β-NbPd3 (space group Pmmn); r²SCAN; elastic shear modulus: 84.5 GPa; elastic modulus: 224 GPa; Poisson's ratio: 0.33; density ρ: 11.2 g/cm^3; bulk modulus −V(∂P/∂V): 216 GPa; universal anisotropic index: 0.18
hexagonal CuGd$_3$GeS$_7$ (space group P6$_3$, #173); r²SCAN; m$_e$* in the ab plane: 2.1 m_0; electron effective mass m$_e$* along the c direction: 1.2 m_0
tetragonal PdIrRh$_6$ (space group P4/mmm, #123); r²SCAN; 4d-projected electron count per Rh site in the occupied bands: 8.1; mean energy of the filled rhodium 4d states measured from the Fermi level: -3.05 eV; 5d-projected electron count per Ir site in the occupied bands: 7.7; mean energy of the filled iridium 5d states measured from the Fermi level: -3.81 eV; 4d-projected electron count per Pd site in the occupied bands: 9.1; mean energy of the filled palladium 4d states measured from the Fermi level: -3.45 eV
LiRhF6 (space group R-3); r²SCAN; m$_e$* in the ab plane: 30 m_0; electron effective mass m$_e$* along the c direction: 16 m_0